DFT results

Crystal & Space group & Theory & Result \\
\hline
Tl2F5 & C2/c & r²SCAN & Tl–F nearest-neighbor distance 2.24 Å \\
monoclinic C$_{14}$H$_{13}$N$_3$O$_3$ & Cc & r2SCAN+rVV10 & H–O nearest-neighbor distance 1.01 Å; H–N nearest-neighbor distance 1.03 Å; C–H nearest-neighbor distance 1.08 Å; C–O nearest-neighbor distance 1.24 Å; C–N nearest-neighbor distance 1.29 Å; nearest-neighbour C–C distance 1.38 Å \\
tetragonal iron trialuminide & P4$_2$/mnm & r²SCAN & Fe–Al nearest-neighbor distance 2.35 Å \\
orthorhombic LuAP & Imma & r²SCAN & Al–O nearest-neighbor distance 1.87 Å; Lu–O nearest-neighbor distance 2.17 Å \\
hexagonal titanium diselenide & P6$_3$/mmc & r2SCAN+rVV10 & Ti–Se nearest-neighbor distance 2.54 Å \\
orthorhombic Sr$_2$MgPuS$_5$ & Cmc2$_1$ & r²SCAN & Mg–S nearest-neighbor distance 2.38 Å; Pu–S nearest-neighbor distance 2.67 Å; Sr–S nearest-neighbor distance 2.95 Å \\
orthorhombic YU$_3$P$_4$ & Cmmm & r²SCAN & U–P nearest-neighbor distance 2.83 Å; Y–P nearest-neighbor distance 2.84 Å \\
triclinic C$_{14}$H$_{18}$Cl$_2$N$_6$O$_6$Pd & P$\bar{1}$ & r2SCAN+rVV10 & C–H nearest-neighbor distance 1.08 Å; C–O nearest-neighbor distance 1.23 Å; C–N nearest-neighbor distance 1.28 Å; O–N nearest-neighbor distance 1.35 Å; Pd–N nearest-neighbor distance 2.01 Å; Pd–Cl nearest-neighbor distance 2.31 Å \\